compound, case, functional, Si-Ge distance (bond to the leaving group) [Å], magnitude of the imaginary frequency [cm-1], Si-O distance (forming bond) [Å], angle between the forming bond and the bond to the leaving group [degrees]
second transition state in the aqueous oxidation of the Si-Ge bond of SiH₂(OH)-GeH₃ (a cluster model of SiGe) by H₂SO₅, "3 further explicit waters, etchant at 1 mol/L, its parts already together, multistep oxidation; at this point: Si-O forms, Ge-O forms, Si-Ge breaks, O-O breaks and H transfer", B3LYP-D4/C-PCM, 2.490, 486, 2.870, 104
the first transition state in the aqueous oxidation of the Si-Ge bond of SiH(GeH3)2-GeH3 (a cluster model of SiGe) by H2O2 with HF, "3 further explicit waters, etchant at 1 mol/L, its parts already together, multistep oxidation; at this point: Si-O forms and 2 H transfers", B3LYP-D4/C-PCM, 2.414, 51, 1.858, 84